Computed values

orthorhombic strontium lanthanum copper nitride (SrLaCuN2) (Pnma)
functional: DFT-r2SCAN
atomic volume: 18.0 A^3/atom

tetragonal bismuth manganese fluoride (BiMnF6) (P4_2/m)
functional: r²SCAN+U+rVV10
atomic volume: 12.3 A^3/atom